Simulation summary

| Crystal | Case | Functional | Electron work function [eV] |
|---|---|---|---|
| TaS2 | sheet | r2SCAN+D3(BJ) | 5.10 |